First-principles data

We ran r²SCANh on I replacing S (IS) (site 4 of 4) in 8H-ZnS (with 3.12% iodine) (remark: doubtful) and found that its calculated maximum bandgap in the neighbourhood of the Fermi energy is 2.071 eV, its net spin magnetization integrated over the cell is 0.500 μB and its maximum local spin moment is 0.041 μB. In experiments on undoped ZnS (8H, P63mc), the band gap is 3.83 eV. We ran r²SCAN on Ti replacing Hf (TiHf) (7-fold site) in Hf5AgSn3 (P63/mcm) (1 in every 20 substituted) and found that its substitution energy E_sub is 0.11 eV.